CrSn2, (0001) film, about 7 Å thick, with W for the outermost Cr
functional: DFT (PBEsol)
net spin moment: 0.5 μB per atom

(010) Mn1 Pd4 Zn1 surface [P2_1/m], 6.2 Å film
functional: DFT-LDA
remark: not the ground state
theoretical energy band gap: 0.0 eV

AgBiS2 [R-3m], (11-20) surface, 8.0 Å film
functional: PBE+D3(BJ)
IP: 4.7 eV

ZrCoBi [F-43m], neutral Bi-on-Zr antisite, 48-atom cell, from the pure elements
functional: RPBE
remark: doubtful: it includes the strain energy of another functional's geometry
defect formation enthalpy ΔH_f: 3.1 eV